First-principles data

HSEsol gives the (101) Zr$_{3}$Au$_{2}$In surface [P4/mmm] (12.0 Å film) an electron work function of 3.92 eV.